Task: estimate the DFT-r2SCAN result for Ni5Ir2Al5Si3 (Pmm2).
Answer: K$_{0}$ 192 GPa

Q: What does DFT-r2SCAN give for CuF3 (Fd-3m)?
A: The K$_{0}$ is 62 GPa.

Task: estimate the DFT-r2SCAN result for WAlBaNaO$_{6}$ (No. 216).
Answer: K$_{0}$ 183 GPa

Q: What does DFT (LDA) give for La16Al7N12 (P-3m1)?
A: The K$_{0}$ is 98 GPa.

Task: estimate the DFT-r2SCAN result for GaMn$_{2}$C (No. 166).
Answer: K$_{0}$ 166 GPa

Q: What does DFT-r2SCAN give for MgBi$_{2}$O$_{6}$ (No. 136)?
A: The K$_{0}$ is 142 GPa.

Q: What does DFT-r2SCAN give for Cr$_{4}$B$_{3}$N (No. 63)?
A: The K$_{0}$ is 277 GPa.

Q: What does r2SCAN+rVV10 give for Ga$_{2}$Cu$_{9}$Pt$_{2}$IrNi$_{2}$ (No. 10)?
A: The K$_{0}$ is 198 GPa.

Q: What does r2SCAN+rVV10 give for ThTe$_{2}$ (No. 62)?
A: The K$_{0}$ is 69 GPa.

Q: What does DFT-r2SCAN give for Ti16Os16Ir16Ga15Ge (I-42m)?
A: The K$_{0}$ is 264 GPa.

Q: What does DFT-r2SCAN give for Sc$_{37}$Si$_{30}$S$_{7}$ (No. 12)?
A: The K$_{0}$ is 85 GPa.

Task: estimate the r2SCAN+U result for Na2Ni2Mo3O12 (P-1).
Answer: K$_{0}$ 53 GPa